First-principles data

crystal; symmetry; system; method; remark; result
bare wurtzite ZnO(10-10); -; ordered monolayer of the phosphonic acid C11H23O3P (R-PO(OH)2 → RPO3H* + H*, R = undec-10-enyl, H* on a surface anion), 3.98 molecules per nm², 2 per cell; optB88-vdW on rev-vdW-DF2 geometries; "this kind of calculation missed its lab check; such changes were mostly too negative; a proton has passed between the heads, so the equation gives their average form"; coating-induced work function change Δφ from the vacuum level shift under flat-band conditions 0.09 eV
a CuInP2S6-type monolayer of CuSbP2Se6; -; relaxed from a polar start, dipole pointing up; HSE06 on r²SCAN+rVV10 geometries; "not checked against measurements; another form is lower than the polar one"; "P_2D (out of plane, positive upward) 2.28 pC/m; electric potential of the vacuum above relative to the vacuum below 0.258 V"
a-Ga-Zn-O (cation ratio Ga:Zn = 5:1); -; O atom (neighbours Ga at 1.83 Å (which has 4 O), Ga at 1.90 Å (4 O), Zn at 1.95 Å (4 O)), defect-free quenched configuration #7; DFT-r2SCAN; "not checked against measurements; a learned potential made the glass"; ΔE_B(O 1s, initial state) with respect to the pristine-film O average -0.13 eV
amorphous SiO2 surface with 4.1 OH groups per nm²; -; "band of the N-C stretch of CH2 bonded to C and N (mixed with the N-C stretch of CH3 bonded to N; 2 modes per cell) at the reacting site after the step O-H* + O-Hf(NEtMe)3* → (O)2Hf(NEtMe)2* + HNEtMe (earlier: Hf(NEtMe)4 binds at O-H and loses NEtMe as HNEtMe), A_cell = 1.5 nm²"; r²SCAN+rVV10; "one small patch, and a learned potential made the glass; the product may have lower forms"; "avg. bond length (stretching bonds) 1.457 Å; longitudinal Cartesian force constant between the bonded atoms 18.7 eV/Å²; share of the assigned vibration in the band 37 %"
2H-aluminium nitride; -; carbon-on-nitrogen substitution neighboring an yttrium-on-aluminum substitution, charge 0, spin 1/2, about C3v symmetry, nucleus: Y with 4 N at 2.16 to 2.98 Å and 1 C at 2.22 Å, part of the defect, 2.22 Å from the atom with the most spin; r²SCAN on HSE06 geometries; -; N↑ − N↓ in the atom's Voronoi cell 0.105 electrons
loss of one N atom from adsorbed N2O to the Ir(111) surface, leaving NO* and N*, at a PF3 precoverage of 2.9 per nm²; -; lateral cell area: 1.03 nm²; harmonic transition-state theory on RPBE//rev-vdW-DF2; "the barrier may be too high, as the path starts above the reactants' lowest state; the saddle has no imaginary mode on a rigid slab; an earlier saddle may be higher"; "log10 of the site-normalized backward rate constant in s⁻¹ at unit coverages, 300 °C -0.9; log10 of the reactive uptake coefficient at 300 °C, excluding site blocking by the layer -10.5"
the reaction cyclo[C(CHCH)CHCHCHCH]* → CHCHCHCHCCHCH* on Ni/Si-terminated NiSi(010) (axes b < a < c); -; -; rev-vdW-DF2; not checked against measurements; ΔE_rxn (species adsorbed separately) 0.20 eV
aqueous cleavage of the Si-H bond of Si(CH3)3-H (a cluster model of hydrogen-rich SiC or SiCO) by F⁻; -; 3 additional explicit water molecules, 1 M etchant, associative mechanism; ωB97M-V/SMD//B3LYP-D4; this method missed its lab check; "Gibbs free energy of the reactant complex relative to the separated reactants at 25 °C 26.7 kJ mol⁻¹; G_rel of the 1st TS (forming Si–F bond, 25 °C, zero at separated reactants) 100.5 kJ mol⁻¹; free-energy difference at 25 °C (first intermediate, an adduct, minus separated reactants) 96.1 kJ mol⁻¹; ΔG_TS2 relative to the free reactants (Si-H breaking, T = 25 °C) 104.5 kJ mol⁻¹; ΔG(IM2) relative to isolated reactants (bond cleaved, new group on central atom, T = 25 °C) 78.1 kJ mol⁻¹; Gibbs free energy change at 25 °C from the isolated reactants to the third transition state (transfer of hydrogen) 92.3 kJ mol⁻¹"
corundum (aluminium oxide); -; nickel-on-aluminum substitution, spin-polarized, total moment 1 μB at charge state 0 and 2 μB at charge state -1; DFT-HSE06; such values missed their lab check; free-to-bound emission linewidth at 0 K (electron capture in charge state 0) 0.79 eV
cubic magnesium monoxide (MgO); Fm-3m; technetium-on-magnesium substitution, charge 0, spin 1/2, about D4h symmetry, nucleus: O with 5 Mg at 2.07 to 2.12 Å and 1 Tc at 2.15 Å, 2.15 Å from the atom with the most spin, mean of 4 alike; DFT-HSE06; -; "isotropic ¹⁷O hyperfine constant A_iso -0.70 MHz; ¹⁷O anisotropic HFCC A_aniso (A∥ = A_iso + 2A_aniso) -5.92 MHz; ¹⁷O quadrupole coupling constant -2.21 MHz; nuclear quadrupole coupling asymmetry η 0.64; N↑ − N↓ in the atom's Voronoi cell 0.039 electrons; l = 1 component of the spin population in the atom's PAW sphere 0.018 electrons"
rutile (titanium(IV) oxide); -; mercury-on-titanium substitution, spin-polarized, total moment 0 μB at charge state +2 and 1 μB at charge state +1; DFT-r2SCAN; "one charge is never the lowest (negative U); depends on the cell's size; this method missed its lab check"; "charge-state transition level (+2/+1) referenced to the VBM 0.41 eV; charge-state transition level (+2/+1) under the CBM 1.80 eV"
hafnium zirconate (HfZrO4); Pc; sulfur-on-oxygen substitution, at an O site coordinated by 2 Hf and 1 Zr (mean distance 2.11 Å), magnetic moment 1 μB in charge state +1 and 0 μB in charge state 0; DFT-HSE06; "one charge is never the lowest (negative U); such energies were too low in their lab check"; "vertical transition energy for radiative electron capture, initial charge state +1 3.09 eV; optical ionization energy (vertical) for electron detrapping from charge 0 5.01 eV"
one additional Ar atom incorporated in an amorphous WSi2 matrix; -; results from individual cells averaged; DFT-r2SCAN; "not checked against measurements; a site's energy may be too low, if the glass itself settled; a cell of the glass isn't fully settled; a most stable site has a host atom moved to another place, and a lower one may have been missed; a learned potential made the glass"; zero-point correction to the solution energy at the most stable site (from Ar gas) 0.04 eV
loss of H⁺ from [Ru(C2H8N2)(H2O)4]²⁺ to form [Ru(C2H8N2)(OH)(H2O)3]⁺ in aqueous solution; -; ligand, in any protonation state: ethylenediamine; r²SCAN-D4/SMD//B3LYP-D4 with 12 explicit outer waters; "the same calculation in ωB97M-V/SMD missed its lab check; the method's mean absolute error on like measurements is 2.6 log units"; pKa value at 25 °C 5.6
zinc-blende SiGe; F-43m; vacancy of Si next to interstitial O, an ordered alloy, net spin 1 μB at charge -1 and 0 μB at charge -2; DFT-r2SCAN; "the same atoms are lower as another defect; such values missed their lab check"; "lattice relaxation energy in charge state -1, starting from the relaxed structure of charge state -2 0.12 eV; Huang-Rhys parameter for charge state -1, from the relaxed geometry of charge state -2 8.5; accepting-mode phonon energy ħΩ for charge state -1, along the -1/-2 configuration coordinate 15 meV; lattice relaxation energy in charge state -2, starting from the relaxed structure of charge state -1 0.13 eV; Huang-Rhys parameter for charge state -2, from the relaxed geometry of charge state -1 8.6; accepting-mode phonon energy ħΩ for charge state -2, along the -1/-2 configuration coordinate 15 meV"
perovskite-type CaTiO3 in which sodium replaces 1 of the calcium atoms and fluorine replaces 1 of the oxygen atoms in 8 formula units; -; min-energy config. found, stress = 0, SG Pm; DFT-PBEsol; not checked against measurements; "lowest optical phonon frequency at q = 0 (40-atom cell, no non-analytic correction) 49 cm^-1; max. optical phonon freq. at Γ (40-atom cell, no NAC) 808 cm^-1"
4H-SiC; P63mc; W on C's site, 4H polytype, hexagonal (h) C site, charge +2, W relaxed off the site, like an interstitial beside a vacancy, no free-carrier scattering, 1e20 defects/cm³, averaged over directions; HSE06 (partly with r²SCAN force constants) + T-matrix and Boltzmann transport; "the same calculation in r2SCAN missed its lab check on dopants that give free carriers; the defect's scattering is probably a little low; from a small supercell, whose images affect the defect strongly"; "κ_lat(200 K) 119 W/(m K); κ_lat(400 K) 72.6 W/(m K); κ_lat(600 K) 56.8 W/(m K)"
amorphous InGaZnO4 with a surface OH density of 6.9 nm⁻²; -; Ga atom (bonded to 3 N, and to O of the surface) of intact adsorbed Ga(NMe2)3, 0.86 nm⁻² coverage; PBEsol ΔSCF on r²SCAN+rVV10 geometries; "not checked against measurements; one small patch, and a learned potential made the glass; the surface is metastable, as it has a lower form; a bond of the surface opens"; core-level Ga 2p3/2 binding-energy shift (relative to Ga bonded to 3 N in gaseous Ga(NMe2)3) -0.65 eV
a 3-atom Re cluster on Pt(111); -; unreacted with the surface; r²SCAN+rVV10; "this method missed its lab check; the program warned about an electronic state"; heaped or upright form energy, taken relative to the flat-lying form 1.59 eV
near-interface C adatom dangling bond over second-layer C, 3 × Si back bonds, nitrided SiO2 on polar 4H-SiC; -; 0.5 Å into the amorphous SiO2 from interface 1, the Si face, (0001), of 4H-SiC against nitrided SiO2, total charge 0, reaction: C-H → bare C + H in a nearby bond; HISS + transition-state theory with a kT/h prefactor; "one path at one site in one model; more than one step, with one saddle converged; a lower spin state wasn't relaxed; the same calculation in HSE06 missed its lab check"; "log10 k_f (k_f in s⁻¹, ZPE-corrected) at 125 °C -58.2; log10 k_f (k_f in s⁻¹, ZPE-corrected) at 400 °C -28.9"
diamond cubic elemental silicon; Fd-3m; gallium on a lattice site neighboring an interstitial chromium atom, spin-polarized, total moment 4 μB at charge state +1 and 5 μB at charge state 0; HISS; such values missed their lab check; "vertical transition energy for radiative electron capture, initial charge state +1 0.96 eV; optical ionization energy (vertical) for electron detrapping from charge 0 1.11 eV; E_em for hole capture at q = 0 (vertical, if radiative) 0.31 eV; E_abs for hole photoemission to the valence band from q = +1 (vertical) 0.46 eV"
the reaction AlCpI2* → AlCpI* + I* on Al/Ir-terminated IrAl(110); -; -; harmonic transition-state theory on r²SCAN+rVV10//rev-vdW-DF2; "the same calculation in rev-vdW-DF2 missed its lab check on barriers; an adsorbate's ring lies on the surface, and has nearly left its metal; no saddle was found on the path"; "log10 of the rate constant of the forward reaction in s⁻¹ at 200 °C 10.1; log10 of the rate constant of the forward reaction in s⁻¹ at 300 °C 10.8; log10 of the rate constant of the forward reaction in s⁻¹ at 400 °C 11.2; log10 of the site-normalized backward rate constant in s⁻¹ at unit coverages, 300 °C 6.0"
gas-phase abstraction Ni(N,N,N',N'-tetramethylethylenediamine)Cl2 + NH2 → Ni(CH3N(CH2)CH2CH2N(CH3)CH3)Cl2 + NH3; -; tmeda: tetramethylethylenediamine; transition-state theory with Eckart tunneling on PW6B95-D3(BJ)//ωB97X-D3(BJ) (ωB97X-V for some structures); "not checked against measurements; spin-contaminated"; "log10 k at 100 °C (high-pressure limit, k in cm³ molecule⁻¹ s⁻¹) -17.9; log10 k at 200 °C (high-pressure limit, k in cm³ molecule⁻¹ s⁻¹) -17.3; log10 k at 300 °C (high-pressure limit, k in cm³ molecule⁻¹ s⁻¹) -16.8; log10 k at 400 °C (high-pressure limit, k in cm³ molecule⁻¹ s⁻¹) -16.4"
rutile MgF2; P42/mnm; interstitial Pt; DFT-HSE06; -; "shortest Pt–F separation, defect charge +4 1.91 Å; shortest Pt–F separation, defect charge +3 1.94 Å; shortest Pt–F separation, defect charge +2 1.93 Å; shortest Pt–F separation, defect charge +1 2.00 Å; shortest Pt–F separation, defect charge 0 1.98 Å; shortest Pt–Mg separation, defect charge -2 2.41 Å"
isolated Ru adatom at the A step of stepped Ru(0001), the step having a square microfacet and Mn in every third edge site; -; -; DFT-PBEsol; "the same calculation in r2SCAN+rVV10 missed its lab check on metal adatoms; the added element's arrangement is assumed"; atomic adsorption energy at the ascending step edge, relative to the free atom (negative if bound) -7.417 eV
hydroxylated m-ZrO2(-111) at a bridging OH coverage of 4.5 nm⁻²; -; C atom (bonded to 3 H and S) of intact adsorbed MeSH, 0.75 nm⁻² coverage; HSE06 ΔSCF on r²SCAN+rVV10 geometries; "not checked against measurements; at best metastable, as a reacted form is lower"; core-level C 1s binding-energy shift (relative to C bonded to 3 H and S in gaseous MeSH) -1.00 eV
rutile GeO2; P42/mnm; Ag on Ge's site, charge 0, spin 1/2, about D2h symmetry, nucleus: O with 3 Ge at 1.86 to 1.89 Å, 4.38 Å from the atom with the most spin, mean of 2 alike; r²SCAN on HSE06 geometries; in a test radical the isotropic part was over 25% off the all-electron value; "isotropic ¹⁷O hyperfine constant A_iso -17.3 MHz; ¹⁷O anisotropic HFCC A_aniso (A∥ = A_iso + 2A_aniso) -4.40 MHz"
hexagonal lanthanum(III) oxide; -; aluminum-on-lanthanum substitution neighboring an yttrium-on-lanthanum substitution, charge -1, spin 1/2, about Cs symmetry, nucleus: Y with 7 O at 2.20 to 2.99 Å and 1 Al at 3.19 Å, part of the defect and with the most spin; DFT-HSE06; the isotropic part lacks core polarization; "⁸⁹Y Fermi contact coupling a_iso -8.24 MHz; ⁸⁹Y uniaxial hyperfine constant (A∥ − a_iso)/2 -1.13 MHz"
Si–N bond-breaking reaction of Si(NHSiH3)(NH2)2-NHSiH3 (a cluster representing silicon nitride) with HF and HCl in water; -; microsolvated by 3 additional H2O, c(preassociated etchant) = 1 mol/L, associative path; LC-ωPBE-D3(BJ)/SMD//B3LYP-D4; this method missed its lab check; "Gibbs free energy of the reactant complex relative to the separated reactants at 25 °C -35.0 kJ mol⁻¹; G_rel of the 1st TS (forming Si–F bond, 25 °C, zero at separated reactants) -17.3 kJ mol⁻¹; free-energy difference at 25 °C (first intermediate, an adduct, minus separated reactants) -111.0 kJ mol⁻¹; ΔG‡(TS2) with respect to the separated reactants for Si–O bond formation at 25 °C -63.8 kJ mol⁻¹; relative Gibbs energy of the adduct INT2 (25 °C, separated reactants as zero) -71.9 kJ mol⁻¹; ΔG‡ of TS3 (step with 2 H transfers) with respect to the separated reactants at 25 °C -66.0 kJ mol⁻¹"
bare TiN(100); -; ordered monolayer of the phosphonic acid C11H23O3P (R-PO(OH)2 → RPO3H* + ½ H2, R = undec-10-enyl), 3.74 molecules per nm², 1 per cell; rev-vdW-DF2; this kind of calculation missed its lab check; d_SAM (top uncoated-surface atom to top adsorbate atom, excl. H) 12.0 Å
Zn2SnO4 (P4122) with Ti on 3.12% of the Zn sites (7.7×10²⁰ cm⁻³); -; periodic array of neutral dopants, site beside 6 O, at the undoped r2SCAN lattice, no spin-orbit coupling; LAK on r²SCAN geometries; the same calculation in HSE06 missed its lab check; "m_opt,∥c (undoped host, RBA, matched electron concentration) 0.403 m₀; basal-plane (⊥ c) electron conductivity mass of the pristine host under equivalent rigid-band n-type doping 0.398 m₀"
monoclinic HfO2; P21/c; C on O's site next to S on O's site, charge -1, spin 1/2, on the O site with 4 Hf at a mean 2.20 Å and the O site with 3 Hf at a mean 2.08 Å, about C1 symmetry, nucleus: Hf with 5 O at 2.04 to 2.35 Å, 1 C at 2.17 Å and 1 S at 2.54 Å, 2.17 Å from the atom with the most spin; PBEsol on HSE06 geometries; "this charge is never the stable one; the isotropic part lacks core polarization"; "¹⁷⁷Hf Fermi contact hyperfine interaction -14.6 MHz; dipolar ¹⁷⁷Hf hyperfine coupling constant T (A∥ = a_iso + 2T) 1.92 MHz"